HSE gives CsRb3TeSSe4 [Cm, #8] a mixing energy relative to Rb4TeSSe4 and Cs4TeSSe4 in the Cm structure of -0.885 meV atom⁻¹.
WC predicts that Cs2Rb2TeSSe4 [Cm] (remark: doubtful: it includes the strain energy of another functional's geometry) has a mixing energy relative to Rb4TeSSe4 and Cs4TeSSe4 in the Cm structure of 3.911 meV atom⁻¹.